Q: What does r²SCAN give for the (11-20) Co$_{4}$Pt$_{2}$Cu surface [R-3m, No. 166] (6.5 Å thick film)?
A: The density of states within about 0.2 eV of the Fermi energy is 0.730 states/eV per atom, the spin polarisation in the vicinity of the Fermi level is -61.37 % and the max. atomic spin moment m$_{s}$ is 2.089 Bohr magnetons.